Within r2SCAN+rVV10, SiMe3(OEt) adsorbed on hydroxylated α-Al2O3(0001), with 15.3 bridging OH per nm² (coverage 0.73 per nm², intact) is found to have a min. d(H···O), H-bond with surface O-H as the donor of 1.94 Å, a largest adsorption-induced change in Si-O bond length of 0.014 Å, a largest adsorption-induced change in C-O bond length of 0.014 Å and a largest adsorption-induced change in Si-C bond length of -0.013 Å.
Within r2SCAN+rVV10, Me2O adsorbed on α-cristobalite SiO2(101) with 4.9 single silanols per nm² (coverage 0.61 per nm², intact) is found to have a min. d(H···O), H-bond with surface O-H as the donor of 1.68 Å and a largest adsorption-induced change in C-O bond length of 0.020 Å.
CF4/Si(100)-(2×1) with OH and H on opposite ends of each dimer and every OH on the same side of the row (coverage 0.85 per nm², intact) was studied in r2SCAN+rVV10, where its shortest H-bond distance r(H···F), surface O-H donor equals 2.18 Å and its largest adsorption-induced change in C-F bond length equals 0.009 Å.
BuNH2 adsorbed on TiN(111), with a full layer of NH in the places of the next N (coverage 1.08 per nm², intact) was studied in r2SCAN+rVV10 (remark: an idealized termination), where its min. d(H···N), H-bond with surface N-H as the donor equals 2.35 Å.